Calculated properties

Task: estimate the r2SCAN+rVV10//rev-vdW-DF2 result for the reaction Ru(cymene)(chd)* → Ru(cymene)* + chd* on Ru(10-15) precovered with 11.8 H per nm² (1.69 nm² cell, chd: 1,3-cyclohexadiene, cymene: p-cymene) (remark: the same calculation in rev-vdW-DF2 missed its lab check on clean surfaces' barriers; the barrier may be far too high, as the path may not begin at the reactant's lowest pose).
Answer: energy of the transition state relative to the gas-phase reactant -3.89 eV and energy of the transition state less that on the clean surface, both relative to the gas 1.97 eV

Q: What does rev-vdW-DF2 give for the reaction Rh(cod)(Cp)* → Rh(cyclo[CCH2CH2CHCHCH2CH2CH])(Cp)* + H* on Rh(211) precovered with 11.2 H per nm² (1.78 nm² cell, cod: 1,5-cyclooctadiene) (remark: this method missed its lab check on clean surfaces' barriers; the barrier may be too high, as the path starts above the reactants' lowest state)?
A: The energy of the transition state relative to the gas-phase reactant is -1.37 eV and the energy of the transition state less that on the clean surface, both relative to the gas is 1.45 eV.